Calculations on a Tc atom occupying a Ga lattice site in wurtzite GaN (charge +2, spin 1, about C3v symmetry, nucleus: Ga with 4 N at 1.92 to 2.04 Å, 3.21 Å from the atom with the most spin, mean of 3 alike) with HSE06 yield a nuclear quadrupole coupling constant (NQCC) of gallium-69 of 31.7 MHz, an EFG asymmetry parameter η of 0.22, a Voronoi spin population of the atom of 0.012 electrons, a s contribution to the site's PAW-sphere spin magnetisation of 0.004 electrons, a l = 1 component of the spin population in the atom's PAW sphere of 0.009 electrons and a d-orbital spin population in the atom's PAW sphere of 0.002 electrons.